First-principles data

[r²SCAN] amorphous InGaZnO4 cooled from the melt at 270 K/ps, Zn atom (bonded to 4 O; 2.76 Å from the defect) at interstitial H (charge -1; as a hydroxyl; nearest metals Zn at 2.5 Å, In at 2.5 Å, In at 2.7 Å, Zn at 2.7 Å and Zn at 2.8 Å) (remark: not checked against measurements; a learned potential made the glass; the structure isn't a minimum in HSE06; it may ionize in a larger cell; metals trap two of the electrons, and in HSE06 such forms are almost never as stable as charge +1; includes a lasting rearrangement of the glass; without the cell's charged background, about 0.2 eV higher per unit of positive charge; with the core hole its sign may differ): initial-state Zn 1s binding-energy shift (relative to its element's mean in the defect-free film) = -0.06 eV, initial-state Zn 1s binding-energy shift (relative to the same atom without the defect) = -0.12 eV